According to r²SCAN+D4, C$_2$H$_2$NCl$_2$ (space group C2/m) has a ΔH$_f$ of -0.06 eV/atom.
According to DFT-r2SCAN, Gd$_2$BeO$_4$ (space group Pnma) has a ΔH$_f$ of -3.41 eV/atom.
According to DFT-r2SCAN, Ba2TaMoO6 (space group P-6m2) has a ρ$_{calc}$ of 7.33 g/cm3, a ΔE vs. competing phases of 70 meV atom⁻¹ and an E$_{coh}$ of 6.39 eV/atom.
According to DFT-r2SCAN, half-Heusler TaFeSb has a ρ$_{calc}$ of 11.52 g/cm3, a ΔE vs. competing phases of -55 meV atom⁻¹ and an E$_{coh}$ of 5.24 eV/atom.
According to DFT-r2SCAN, TlBiO$_3$ (space group R$\bar{3}$) has a ΔH$_f$ of -0.90 eV/atom.
At the r²SCAN+rVV10 level, Sr2MnO4 (space group I4/mmm) shows a maximum local moment m$_{max}$ of 2.41 μ_B, a volume magnetization μ$_{0M}$ of 0.00 T and an energy of the lowest non-ferromagnetic order relative to the ferromagnetic state of -74 meV per magnetic atom. Experimentally, Sr2MnO4 (I4/mmm) has an ordered moment of 2.42 μB (K2NiF4 type, for Mn, along c, neutron diffraction).
At the DFT-PBE level, MgOs$_2$Si (space group P4/mmm) shows a volume per atom of 14.2 A^3/atom.
At the r²SCAN+D3 level, La$_3$CeO$_4$Cl$_4$ (space group P4mm) shows a net spin moment of 0.00 μB/atom.
According to r²SCAN+U, double perovskite Ca$_2$FeSbO$_6$ has a current spin polarization P (maximized over direction) of 0.0 %, a maximum altermagnetic spin splitting of 0.00 eV, an average AM spin splitting of 0.000 eV and an altermagnetic (AM) stabilisation energy ΔE = min(E$_{non}$-AM) − min(E$_{AM}$) of -0.4 meV per magnetic atom.
At the r²SCAN+rVV10 level, RbAlSiO$_4$ (space group P6$_3$) shows a modulus of elasticity in shear of 44 GPa and an elastic modulus of 109 GPa.
According to DFT-r2SCAN, MnGeO$_4$ (space group I4$_1$md) has a ρ$_{calc}$ of 5.73 g/cm3, a ΔE vs. competing phases of 6 meV atom⁻¹ and an E$_{coh}$ of 4.98 eV/atom.
At the DFT-r2SCAN level, Mg$_5$Ni$_3$Sb (space group C222) (treated as non-magnetic) shows a ρ$_{calc}$ of 4.61 g/cm3, an E$_{coh}$ of 2.98 eV/atom and a total DOS at the Fermi energy of 0.301 per eV per atom.